Benchmark for CaH12O6Cl2 (P321)

Lattice constant a. Calculations give 7.751 Å with GGA-PBEsol, 7.842 Å with r²SCAN and 7.881 Å with HSE. Experiment gives 7.876 Å (neutron diffraction), 7.86 Å and 7.876 Å (antarcticite).

Formation energy. Calculations give -1.31 eV/atom with GGA-PBEsol, -1.334 eV/atom with r²SCAN+D3, -1.218 eV/atom with SevenNet-l3i5 (machine-learned potential) and -1.34 eV/atom with r²SCAN+rVV10. Measurements give -623.15 kcal/mol for CaCl2(H2O)6, or -1.2868 eV/atom (formation enthalpy, single crystal, 298 K).

Density. Calculations give 1.79 g/cm³ with r²SCAN+D3, 1.795 g/cm³ with GGA-PBEsol and 1.8 g/cm³ with r²SCAN+rVV10. Measurements give 1.71 g/cm³ (antarcticite, specific gravity), 1.68 g/cm³ (288 to 298 K) and 1.712 g/cm³ (antarcticite, calculated from cell, X-ray).